Simulation summary

FeNb3(PO4)6 (R3) by r2SCAN+U => single-crystal elastic constant C15 -1.8 GPa
BaCrThN4 (P2_1/m) by DFT-r2SCAN => single-crystal elastic constant C11 169 GPa, single-crystal elastic constant C12 40.8 GPa, single-crystal elastic constant C13 46.1 GPa, single-crystal elastic constant C22 118 GPa, single-crystal elastic constant C23 44.2 GPa, single-crystal elastic constant C33 126 GPa
η2-CuAl by DFT-r2SCAN => single-crystal elastic constant C46 8.6 GPa
Nb2BN (Cmcm) by DFT-r2SCAN => single-crystal elastic constant C44 164 GPa, single-crystal elastic constant C55 268 GPa, single-crystal elastic constant C66 167 GPa
Na3Co(NO2)6 (R-3) by r2SCAN+U => single-crystal elastic constant C15 0.6 GPa
Cu3CrSe4 (P-43m) by DFT-r2SCAN => single-crystal elastic constant C11 66.5 GPa, single-crystal elastic constant C12 22.4 GPa, single-crystal elastic constant C44 16.3 GPa
Ti2AuGa3 (Imm2) by DFT-r2SCAN => single-crystal elastic constant C44 68.2 GPa, single-crystal elastic constant C55 51.5 GPa, single-crystal elastic constant C66 71.7 GPa
Ti(SO3)2 (P2_1/c) by r2SCAN+U => single-crystal elastic constant C46 41.9 GPa
Rh4Ir3Zn (C2/m) by DFT-r2SCAN => single-crystal elastic constant C11 501 GPa, single-crystal elastic constant C12 212 GPa, single-crystal elastic constant C13 159 GPa, single-crystal elastic constant C22 460 GPa, single-crystal elastic constant C23 205 GPa, single-crystal elastic constant C33 501 GPa
Ca2CoHfO6 (P2_1/c) by r2SCAN+U => single-crystal elastic constant C11 294 GPa, single-crystal elastic constant C12 138 GPa, single-crystal elastic constant C13 115 GPa, single-crystal elastic constant C22 292 GPa, single-crystal elastic constant C23 115 GPa, single-crystal elastic constant C33 318 GPa
SmPd3S4 (Pm-3n) by DFT-r2SCAN => single-crystal elastic constant C11 166 GPa, single-crystal elastic constant C12 88.6 GPa, single-crystal elastic constant C44 28.6 GPa
FeV6Sb3O24 (R3) by r2SCAN+U => single-crystal elastic constant C11 75.9 GPa, single-crystal elastic constant C12 -0.7 GPa, single-crystal elastic constant C13 23.9 GPa, single-crystal elastic constant C33 58.3 GPa, single-crystal elastic constant C44 28.7 GPa, single-crystal elastic constant C14 -3.7 GPa
PrZnSn (P6_3/mmc) by DFT-r2SCAN => single-crystal elastic constant C11 141 GPa, single-crystal elastic constant C12 38.7 GPa, single-crystal elastic constant C13 43.3 GPa, single-crystal elastic constant C33 81.9 GPa, single-crystal elastic constant C44 56.3 GPa
Bi2CuAlS5 (Cmc2_1) by DFT-r2SCAN => single-crystal elastic constant C11 112 GPa, single-crystal elastic constant C12 12.9 GPa, single-crystal elastic constant C13 22.9 GPa, single-crystal elastic constant C22 23.2 GPa, single-crystal elastic constant C23 19.9 GPa, single-crystal elastic constant C33 54.8 GPa
Na2TiO3 (C2/c) by DFT-r2SCAN => single-crystal elastic constant C11 147 GPa, single-crystal elastic constant C12 45.8 GPa, single-crystal elastic constant C13 46.2 GPa, single-crystal elastic constant C22 99.5 GPa, single-crystal elastic constant C23 67.4 GPa, single-crystal elastic constant C33 146 GPa
CaMgZnIn (F-43m) by DFT-r2SCAN => single-crystal elastic constant C11 61.9 GPa, single-crystal elastic constant C12 35.8 GPa, single-crystal elastic constant C44 37.7 GPa
Ca2NbMoO6 (C2/m) by r2SCAN+U => single-crystal elastic constant C46 -19.3 GPa
Sc3Co2Ga (P4/mmm) by DFT-r2SCAN => single-crystal elastic constant C11 170 GPa, single-crystal elastic constant C12 57.1 GPa, single-crystal elastic constant C13 59.5 GPa, single-crystal elastic constant C33 164 GPa, single-crystal elastic constant C44 72.5 GPa, single-crystal elastic constant C66 76.7 GPa
MnCrGeF6 (Cc) by r2SCAN+U => single-crystal elastic constant C11 32.1 GPa, single-crystal elastic constant C12 13.2 GPa, single-crystal elastic constant C13 11.1 GPa, single-crystal elastic constant C22 28.6 GPa, single-crystal elastic constant C23 4.2 GPa, single-crystal elastic constant C33 22.0 GPa
scheelite SrWO4 by DFT-r2SCAN => single-crystal elastic constant C16 -14.5 GPa
Ca2Rh3CuAs4 (P-4m2) by DFT-r2SCAN => single-crystal elastic constant C11 145 GPa, single-crystal elastic constant C12 84.4 GPa, single-crystal elastic constant C13 105 GPa, single-crystal elastic constant C33 154 GPa, single-crystal elastic constant C44 30.0 GPa, single-crystal elastic constant C66 15.5 GPa
Sr3P3N7 (P2/c) by DFT-r2SCAN => single-crystal elastic constant C44 28.0 GPa, single-crystal elastic constant C55 96.9 GPa, single-crystal elastic constant C66 52.7 GPa, single-crystal elastic constant C15 -22.9 GPa, single-crystal elastic constant C25 14.6 GPa, single-crystal elastic constant C35 -36.0 GPa
Ba2GaGeP (P2_1/m) by r2SCAN+rVV10 => single-crystal elastic constant C44 23.0 GPa, single-crystal elastic constant C55 12.8 GPa, single-crystal elastic constant C66 14.5 GPa, single-crystal elastic constant C15 -3.8 GPa, single-crystal elastic constant C25 -2.1 GPa, single-crystal elastic constant C35 5.6 GPa
HgCdSe2 (I-42d) by r2SCAN+rVV10 => single-crystal elastic constant C11 63.0 GPa, single-crystal elastic constant C12 48.8 GPa, single-crystal elastic constant C13 49.0 GPa, single-crystal elastic constant C33 63.7 GPa, single-crystal elastic constant C44 20.6 GPa, single-crystal elastic constant C66 20.5 GPa
YCrO4 (I4_1/a) by r2SCAN+U => single-crystal elastic constant C11 259 GPa, single-crystal elastic constant C12 138 GPa, single-crystal elastic constant C13 101 GPa, single-crystal elastic constant C33 219 GPa, single-crystal elastic constant C44 59.8 GPa, single-crystal elastic constant C66 72.3 GPa
YAgMo2O8 (C2/m) by DFT-r2SCAN => single-crystal elastic constant C46 7.4 GPa
Fe2Al9Si4O24 (C2/m) by r2SCAN+U => single-crystal elastic constant C44 83.5 GPa, single-crystal elastic constant C55 164 GPa, single-crystal elastic constant C66 130 GPa, single-crystal elastic constant C15 -10.8 GPa, single-crystal elastic constant C25 2.5 GPa, single-crystal elastic constant C35 -11.1 GPa
EuVO4 (I4_1/a) by DFT-r2SCAN => single-crystal elastic constant C11 224 GPa, single-crystal elastic constant C12 111 GPa, single-crystal elastic constant C13 95.8 GPa, single-crystal elastic constant C33 196 GPa, single-crystal elastic constant C44 59.5 GPa, single-crystal elastic constant C66 69.4 GPa
Pb2Mn2CrO9 (P-1) by r2SCAN+U => single-crystal elastic constant C44 19.7 GPa, single-crystal elastic constant C55 26.5 GPa, single-crystal elastic constant C66 56.0 GPa, single-crystal elastic constant C14 0.5 GPa, single-crystal elastic constant C15 -2.6 GPa, single-crystal elastic constant C16 -0.7 GPa
Y4TeS3 (P6_3/mmc) by DFT-r2SCAN => single-crystal elastic constant C11 132 GPa, single-crystal elastic constant C12 60.5 GPa, single-crystal elastic constant C13 68.9 GPa, single-crystal elastic constant C33 135 GPa, single-crystal elastic constant C44 72.0 GPa
Ba3AlP3 (Cmce) by r2SCAN+rVV10 => single-crystal elastic constant C44 21.6 GPa, single-crystal elastic constant C55 13.4 GPa, single-crystal elastic constant C66 17.4 GPa
Ba2ScHfSe6 (Fm-3m) by r2SCAN+rVV10 => single-crystal elastic constant C11 124 GPa, single-crystal elastic constant C12 31.1 GPa, single-crystal elastic constant C44 22.2 GPa